Calculated properties

Crystal  Case  Functional  Remark  Enthalpy relative to the separated reactants at 298 K [kJ/mol]
HF···Si(OCH$_{3}$)(OSiH$_{3}$)$_{3}$ reactant complex on the gas-phase pathway to CH$_{3}$OH + SiF(OSiH$_{3}$)$_{3}$  singlet; second reactant: a molecular model of a methoxy group; surface modeled: silica  PBE0-D3(BJ)//ωB97X-D3(BJ)  not checked against measurements  -35.2
pre-reactive complex of the abstraction Ga(CH$_{3}$)$_{3}$ + Cl → Ga(CH$_{2}$)(CH$_{3}$)$_{2}$ + HCl in the gas phase  doublet state  r2SCAN-D4//ωB97X-D3(BJ)  not checked against measurements  -192.7
product complex of the gas-phase reaction Si(CH3)2(N(CH3)2)2 + HOSiH2OSiH2OH → Si(CH3)2(N(CH3)2)(OSiH2OSiH2OH) + HN(CH3)2  singlet; second reactant: a molecular model of a pair of neighbouring silanols; surface modeled: silica  PW6B95-D3(BJ)//ωB97X-D3(BJ)  not checked against measurements  -127.5
reactant-complex minimum on the gas-phase potential energy surface for the protolysis NbF$_{5}$ + HN(CH$_{3}$)$_{2}$ → Nb(N(CH$_{3}$)$_{2}$)F$_{4}$ + HF  S = 0  PBE0-D3(BJ)//ωB97X-D3(BJ)  not checked against measurements  -127.1
initial complex of MoOCl$_{3}$ with SiH$_{2}$I$_{2}$ on the gas-phase ligand-exchange pathway to MoOCl$_{2}$I + SiH$_{2}$ClI  doublet state  PW6B95-D3(BJ)//ωB97X-D3(BJ)  not checked against measurements  -37.7
reactant complex of the gas-phase reaction Ti(N(CH3)2)4 + Si(OH)(NH2)3 → Ti(OSi(NH2)3)(N(CH3)2)3 + HN(CH3)2  singlet; second reactant: a molecular model of a silanol on nitride; surface modeled: silicon nitride  ωB97M-V//ωB97X-D3(BJ)  not checked against measurements  -37.2
reactant-complex minimum on the gas-phase potential energy surface for the protolysis MoF$_{6}$ + (CH$_{3}$)$_{3}$CNH$_{2}$ → Mo((CH$_{3}$)$_{3}$CNH)F$_{5}$ + HF  S = 0  ωB97M-V//ωB97X-D3(BJ)  not checked against measurements  -63.4
reactant complex of the gas-phase oxidative addition Ir(acac) + SiH2Cl2 → Ir(SiH2Cl)(acac)Cl  singlet; acac: acetylacetonate  ωB97M-V//ωB97X-D3(BJ)  not checked against measurements  -90.9